DFT results

formula & system & method & remark & increase in infrared intensity per cell (equivalent single line of the same height) [km/mol] \\
\hline
2×1-reconstructed (100) face of silicon with one hydrogen atom chemisorbed on every dimer atom & gain peak (mostly the antisymmetric C-H stretch of CH3 bonded to O) in the infrared difference spectrum (after less before, reacting groups only, field normal to the surface, 20 cm-1 line width) of the step Si-H* + Si(nPr)(OMe)3 → Si-Si(nPr)(OMe)2* + MeOH, 1.2 nm² cell & r2SCAN+rVV10 & not checked against measurements; the product may have lower forms & 11 \\
bare Ru(0001) & gain peak (mostly the antisymmetric C-H stretch of CH3 bonded to In) in the infrared difference spectrum (after less before, reacting groups only, field normal to the surface, 20 cm-1 line width) of the step InMe3 → InMe2* + Me*, 1.0 nm² cell & r2SCAN+rVV10 & not checked against measurements; the product may have lower forms & 9.0 \\
(0001)-oriented β-Si$_{3}$N$_{4}$ with 6.0 NH$_{2}$ and 6.0 NH surface species per nm² & gain peak (mostly the twist of NH2 bonded to two Si) in the infrared difference spectrum (after less before, reacting groups only, field normal to the surface, 20 cm-1 line width) of the step N-MoF5* + N2H4 → N-MoF4(NHNH2)* + HF (earlier: MoF6 binds at N-H and loses F as HF; one surface proton had also moved), 1.5 nm² cell & r2SCAN+rVV10 & not checked against measurements; the product may have lower forms & 43 \\
α-cristobalite SiO2(101) with 4.9 single silanols per nm² & gain peak (mostly the O-H stretch of OH bonded to Hf and Si) in the infrared difference spectrum (after less before, reacting groups only, field normal to the surface, 20 cm-1 line width) of the step O-HfCl(OH)2* + H2O → O-Hf(OH)3* + HCl (earlier: HfCl4 binds at O-H and loses Cl as HCl, then H2O replaces the grafted group's Cl with OH, releasing HCl (twice)), 1.6 nm² cell & r2SCAN+rVV10 & not checked against measurements; the product may have lower forms & 6.8 \\
aminated monoclinic HfO$_{2}$(001) with 3.8 bridging NH$_{2}$ and 3.8 bridging OH per nm² & gain peak (mostly the symmetric N-H stretch of weakly hydrogen-bonded NH2 bonded to two Hf) in the infrared difference spectrum (after less before, reacting groups only, field normal to the surface, 20 cm-1 line width) of the step N-H* + MoO2Cl2 → N-MoO2Cl* + HCl, 1.1 nm² cell & r2SCAN+rVV10 & not checked against measurements; the product may have lower forms & 9.5 \\
2×1-reconstructed (100) face of germanium with one hydrogen atom chemisorbed on every dimer atom & gain peak (mostly the N-C stretch of CH2 bonded to C and N; the lower in wavenumber of 2 such) in the infrared difference spectrum (after less before, reacting groups only, field normal to the surface, 20 cm-1 line width) of the step Ge-H* + Hf(NEtMe)4 → Ge-Hf(NEtMe)3* + HNEtMe, 1.3 nm² cell & r2SCAN+rVV10 & not checked against measurements; the product may have lower forms & 14 \\
OH-terminated amorphous InGaZnO$_{4}$ (6.9 OH nm⁻²) & gain peak (mostly the rock of CH3 bonded to C) in the infrared difference spectrum (after less before, reacting groups only, field normal to the surface, 20 cm-1 line width) of the step O-H* + Si(OEt)4 → O-Si(OEt)3* + EtOH, 1.2 nm² cell & r2SCAN+rVV10 & not checked against measurements; one small patch, and a learned potential made the glass; the product may have lower forms & 5.1 \\